First-principles data

AlCMn₃ in Pm-3m was studied in r²SCAN, at 300 K with vibrations, where its volume at 300 K with vibrations by r2SCAN equals 12.54 Å³ per atom.
Rh₄Sb₂Sr in P4₂/mnm was studied in r²SCAN+rVV10, where its spin polarisation of the current, negative for the minority spin equals 0.00 %, its root-mean-square Fermi velocity equals 3.83 10⁵ m/s, its lowest plasma frequency of any direction equals 2.49 eV, its resistivity times mean free path equals 15.3 10⁻¹⁶ Ω m², its resistivity times mean free path, along the best axis equals 7.4 10⁻¹⁶ Ω m² and its resistivity times mean free path, along the worst axis equals 33.0 10⁻¹⁶ Ω m².
Ba₂Hf₃O₈ in C2/m was studied in PBE0 (remark: without LO-TO splitting), where its highest zone-center phonon frequency equals 669 cm-1.
Pb2Ti3O8 in C2/m was studied in HSE06, where its formation energy equals -2.6 eV/atom.
cubic antiperovskite BiCa₃N was studied in r²SCAN, where its net magnetic moment equals 0.0 μB/atom.
Within r²SCAN, V6NiGe in Pm-3 is found to have a shear modulus of 97 GPa and a Young's modulus of 251 GPa.
Within r²SCAN+U, Rb2V3O8 in P4bm is found to have a calculated least direct gap of 1.73 eV and a calculated band gap with spin-orbit coupling of 1.73 eV.
Within r²SCAN, strontium germanate in R-3 is found to have a shear modulus of 56 GPa and a Young's modulus of 149 GPa.
The (120) surface of V4O7 in P-1 was studied in r²SCAN, where its surface energy equals 1.1 J/m2.
AgInMg₂S₄ in Cm was studied in r²SCAN, where its lattice thermal conductivity in its best direction at 300 K by the Boltzmann equation in r2SCAN equals 2.55 W/(m K).
Within first-order quasi-harmonic phonons in HSE06 (with r²SCAN's k-mesh correction), ordered MgSiAs₁.₅P₀.₅ in C2 is found to have a volume at 300 K with vibrations by HSE06 of 22.86 Å³ per atom, a share of the positive part of the expansion at 300 K that modes with a negative Grüneisen parameter cancel, by HSE06 of 28 %, a thermal expansion along a at 300 K by HSE06 of -2.3 10⁻⁶/K, a thermal expansion along b at 300 K by HSE06 of 9.1 10⁻⁶/K, a thermal expansion along c at 300 K by HSE06 of 8.5 10⁻⁶/K and a lowest thermal expansion in any direction at 300 K by HSE06 of -5.1 10⁻⁶/K.
HgBeTe2 in I-42d (temperature: 300) was studied in Boltzmann equation in PBEsol, where its mean lattice thermal conductivity at 300 K by the Boltzmann equation in PBEsol equals 2.21 W/(m K), its lattice thermal conductivity in its worst direction at 300 K by the Boltzmann equation in PBEsol equals 2.03 W/(m K), its ratio of the best direction's lattice thermal conductivity to the worst's at 300 K by the Boltzmann equation in PBEsol equals 1.13, its mean width of the phonons, as a share of their frequency, at 300 K by the Boltzmann equation in PBEsol equals 1.82 % and its share of the lattice thermal conductivity that is tunnelling between modes at 300 K by the Boltzmann equation in PBEsol equals 3.58 %.
GdNiSi3 in Cmmm was studied in PBEsol with Hubbard-I f levels, where its calculated gap in the Hubbard-I limit, where it is zero or a 4f level sets it equals 0.00 eV.
Within PBEsol, the InLi₂Pd (111) surface in F-43m is found to have a surface energy of 0.8 J/m2.
Zn2TaN3 in Cmc21 (gap: HSE06, wavelength: 589, thickness: 500) was studied in an independent-particle absorption spectrum (r²SCAN, shifted to HSE06's gap), where its calculated height of the onset of absorption above the band gap equals 0.20 eV, its refractive index at 589 nm equals 2.53 and its birefringence at 589 nm equals 0.080.
the AgCd₂InS₄ (100) surface in Pmn2₁ was studied in r²SCAN, where its surface energy equals 0.4 J/m2.
the Ga₂Ge₂O₈Sr (102) surface in P2₁/c was studied in r²SCAN, where its ionization energy equals 6.8 eV.
Ga₂Mg₃S₆ in R3 was studied in r²SCAN+rVV10, where its density equals 2.69 g/cm³, its energy above competing phases equals 73 meV/atom and its cohesive energy equals 3.96 eV/atom.
Ba₂LaNbO₆ in C2/m was studied in DD-RSH-CAM with spin-orbit coupling, where its calculated excess of the least direct gap over the band gap by DD-RSH-CAM equals 0.08 eV.
AgInTeSe in Cc was studied in derived from AMSET without the carriers' screening of phonons (r²SCAN's bands fitted to HSE06's, with spin-orbit coupling), and from the phonons' Boltzmann equation (r²SCAN+rVV10), where its peak figure of merit with holes at 600 K for the lattice scaled from 300 K equals 0.91.
Within r²SCAN, FeCo3 in Pm-3m is found to have a formation energy of 0.0 eV/atom.
Within r²SCAN, Er₂Ni₂Sn in P4/mbm is found to have a shear modulus of 41 GPa and a Young's modulus of 107 GPa.
barium orthotellurate in R-3 was studied in r²SCANh, where its calculated band gap equals 5.2 eV.
CsErS₂ in R-3m was studied in a thermal average over PBEsol's bands (fitted to HSE06's), where its holes' conductivity mass on HSE06's bands equals 0.900 mₑ.
dolomite-type B₂MnO₆Sn was studied in r²SCAN+U, where its calculated least direct gap equals 3.13 eV and its calculated band gap with spin-orbit coupling equals 3.13 eV.
CaCuN in P4₂/mmc was studied in r²SCAN+rVV10 with the gap of HSE06, with independent particles, where its film's extinction coefficient k at 193 nm equals 1.55 and its film's refractive index n at 193 nm equals 1.46.
Within HSE06, As₃CsO₁₂Sn₂ in R-3 is found to have a calculated band gap of 4.4 eV.
Within r²SCAN, Al₂Cu₃Pd₄ in P-3m1 is found to have a bulk modulus of 172 GPa.
The (010) surface of La11Ru4Cd9 in Cmmm was studied in r²SCAN, where its surface energy equals 0.8 J/m2.
The (103) surface of MgNiIn4 in I4/mcm (no spin) was studied in r²SCAN+rVV10, where its work function equals 4.1 eV.
Within r²SCAN, BV₂ in I4/mcm is found to have a formation energy of -0.6 eV/atom.
gold was studied in revTPSS, where its density equals 19.26 g/cm³ and its states at Fermi level equals 0.28 per eV per atom. As measured, it has a density of 19.3 g/cm³ (native gold).